Calculated properties

HSE06 gives tetragonal CsTlI₂ in #123 a calculated band gap of 3.40 eV.

HSE06 gives cubic Sr₆NbO₈ in #225 a calculated band gap of 1.33 eV.

r²SCAN predicts that monoclinic lithium yttrium borate in #14 has a calculated band gap of 5.42 eV.

HSE06 predicts that CaFe2O4-type BaDy₂O₄ (remark: 4f levels left out) has a calculated band gap of 4.75 eV.

r²SCAN predicts that cubic CeMgNi₄ in #216 has a calculated band gap of 0.00 eV.

r²SCAN gives tetragonal GdCoGa₅ in #123 a calculated band gap of 0.00 eV.

HSE06 predicts that tetragonal BaLa₂PtO₅ in #127 has a calculated band gap of 3.66 eV.

HSE06 gives SiOCl2 in P-1 a calculated band gap of 7.14 eV.

r²SCAN predicts that Na3LiSe2 in P-4m2 has a calculated band gap of 2.88 eV.

r²SCAN predicts that Y4MgAg3 in Pmmm has a calculated band gap of 0.00 eV.

HSE06 predicts that orthorhombic SrCu₂SeS in #63 has a calculated band gap of 0.24 eV.

HSE06 predicts that orthorhombic Ag₃VF₈ in #21 has a calculated band gap of 0.15 eV.

HSE06 gives trigonal Rb₂MgMnH₆ in #164 a calculated band gap of 2.73 eV.

r²SCAN predicts that orthorhombic Sc₆RhAl₅ in #65 has a calculated band gap of 0.00 eV.

HSE06 gives orthorhombic Sr₃AlP₃ in #62 a calculated band gap of 1.39 eV.

HSE06 gives trigonal Ho₂CF₂ in #164 (remark: 4f levels left out) a calculated band gap of 1.93 eV.

When CdTe (F-43m) is measured, the band gap is 1.56 eV (bulk). HSE06 predicts that hexagonal cadmium telluride in #176 has a calculated band gap of 1.72 eV.

r²SCAN predicts that Ta3Co20B6 in Fm-3m has a calculated band gap of 0.00 eV.

HSE06 predicts that trigonal Ba₃CaRu₂O₉ in #164 has a calculated band gap of 2.57 eV.

r²SCAN predicts that Cr2Pt9Ge in P4/mmm has a calculated band gap of 0.00 eV.

HSE06 predicts that trigonal SiH in #164 has a calculated band gap of 2.74 eV.

HSE06 predicts that hexagonal CaHf₃N₄ in #194 has a calculated band gap of 0.00 eV.

r2SCAN+rVV10 gives triclinic C₁₉H₁₅N₂P in #2 a calculated band gap of 2.94 eV.

GW (G0W0 from r2SCAN) predicts that rhombohedral La₆WO₁₂ in #148 has a calculated band gap of 5.06 eV.